Calculated properties

BiAg5Ba2Se5S [No. 8] by PBEsol → bulk modulus B 54 GPa
CaGe3S4 [Pm] by rVV10 → bulk modulus B 45 GPa
AlInS2 [No. 15] by PET-OMat-S (machine-learned potential) → bulk modulus B 15 GPa
Cu2Mg2Eu3P4 [No. 164] by r2SCAN → bulk modulus B 68 GPa
MoNbSi [No. 69] by PET-OMAD-S (machine-learned potential) → bulk modulus B 196 GPa
ZnAuTa2 [No. 123] by PET-OMat-S (machine-learned potential) → bulk modulus B 168 GPa
ZnMgAu2 [No. 123] by SOGGA → bulk modulus B 118 GPa
Au2PtBa3Sb3 [No. 155] by PBEsol → bulk modulus B 56 GPa
AgBGeO4 [No. 82] by PBEsol → bulk modulus B 124 GPa
BaIrCuZn [R3m] by r2SCAN → bulk modulus B 70 GPa
NbWHfC3 [P3m1] by PBEsol → bulk modulus B 217 GPa
LiSrAs [P4/nmm] by GAM → bulk modulus B 33 GPa
Mg4KP3 [No. 166] by PET-MAD-S 1.6 (machine-learned potential) → bulk modulus B 39 GPa
NbMo3 [Fm-3m] by PBEsol → bulk modulus B 257 GPa
half-Heusler IrTiSb by PBEsol → bulk modulus B 173 GPa
Ga2In2As3Sb [No. 35] by PET-OMat-S (machine-learned potential) → bulk modulus B 49 GPa
WAlC2 [P3m1] by PET-OMat-S (machine-learned potential) → bulk modulus B 178 GPa
InRbC2O6 [No. 148] by PBEsol → bulk modulus B 51 GPa
PtPd5V2 [No. 139] by HSE06 (remark: not the ground state) → bulk modulus B 169 GPa
Ag2SrGeP [No. 107] by MACE-MPA-0 (machine-learned potential) → bulk modulus B 60 GPa
Nb4Ti3Mo2 [P-3m1] by PBEsol → bulk modulus B 175 GPa
Mg2LaZn3 [P6/mmm] by PBEsol → bulk modulus B 58 GPa
Cd2CaSr [No. 38] by PBEsol → bulk modulus B 28 GPa
Ti2WTaC4 [No. 156] by PET-OMat-S (machine-learned potential) (remark: doubtful: the cell is unstable against strain in DFT) → bulk modulus B 261 GPa